{"compound": "InBi", "space_group": "F-43m", "system": "Cd substituting for In, 1 in 16", "method": "PBE", "remark": "doubtful", "ΔE_sub [eV]": 0.2}
{"compound": "Ni2Al5", "space_group": "R-3m", "system": "Ge substituting for Al (site 2 of 3), 1 in 20", "method": "PET-MAD-S 1.6 (machine-learned potential)", "ΔE_sub [eV]": 0.4}
{"compound": "ZrNbC2", "space_group": "R-3m", "system": "tungsten substitutional on niobium, substitution level 1/7", "method": "r2SCAN", "ΔE_sub [eV]": 1.5}
{"compound": "InAlSb2", "space_group": "P-4m2", "system": "germanium substitutional on antimony, substitution level 1/16", "method": "PET-MAD-S 1.6 (machine-learned potential)", "ΔE_sub [eV]": 0.7}
{"compound": "TiSe2O6", "space_group": "P2_1/c", "system": "tantalum substitutional on titanium, substitution level 1/4", "method": "PET-OMat-S (machine-learned potential)", "ΔE_sub [eV]": -0.1}
{"compound": "Ga2ScN3", "space_group": "P6_3mc", "system": "silicon substitutional on nitrogen (next to 3 Ga and 1 Sc), substitution level 1/24", "method": "SevenNet-l3i5 (machine-learned potential)", "ΔE_sub [eV]": 3.6}
{"compound": "Ge7Si", "space_group": "P3m1", "system": "boron substitutional on silicon, substitution level 1/4", "method": "PET-OMat-S (machine-learned potential)", "ΔE_sub [eV]": 1.0}
{"compound": "aphthitalite (K3NaS2O8)", "system": "rubidium substitutional on potassium (20-fold site), substitution level 1/9", "method": "PBEsol", "ΔE_sub [eV]": 0.1}
{"compound": "Mg2TiGeO6", "space_group": "R3", "system": "tantalum substitutional on titanium, substitution level 1/4", "method": "r2SCAN", "remark": "doubtful: it includes the strain energy of another functional's geometry", "ΔE_sub [eV]": 1.9}
{"compound": "α-CdIn2Se4", "system": "gallium substitutional on cadmium, substitution level 1/4", "method": "PBEsol", "ΔE_sub [eV]": 0.6}
{"compound": "TiTaC2", "space_group": "R-3m", "system": "W substituting for Ta, 1 in 8", "method": "MACE-MPA-0 (machine-learned potential)", "ΔE_sub [eV]": 1.3}
{"compound": "In2Ga5P7", "space_group": "Imm2", "system": "Hf substituting for In, 1 in 4", "method": "PET-OMat-S (machine-learned potential)", "ΔE_sub [eV]": -0.3}
{"compound": "1T-HfS2", "space_group": "P-3m1", "system": "Cl substituting for S, 1 in 18", "method": "r2SCAN+D3(BJ)", "ΔE_sub [eV]": 0.0}
{"compound": "GaP", "space_group": "R-3m", "system": "Si substituting for P, under +0.75% of biaxial strain in the (0001) plane, 1 in 14", "method": "PBE+D3", "remark": "doubtful: it includes the strain energy of another functional's geometry", "ΔE_sub [eV]": 1.2}
{"compound": "WReO6", "space_group": "Fm-3m", "system": "vanadium substitutional on tungsten, substitution level 1/4", "method": "PBE", "remark": "doubtful: the cell isn't fully relaxed", "ΔE_sub [eV]": 1.0}
{"compound": "TaWSe4", "space_group": "P-3m1", "system": "arsenic substitutional on selenium (site 4 of 4), substitution level 1/24", "method": "r2SCAN+rVV10", "remark": "doubtful: it includes the strain energy of another functional's geometry", "ΔE_sub [eV]": 1.8}